First-principles data

HSE06 hybrid DFT gives VRuCoCd (P4mm, no. 99) (remark: doubtful) a Fermi-surface average of v_F of 6.728 10⁵ m/s.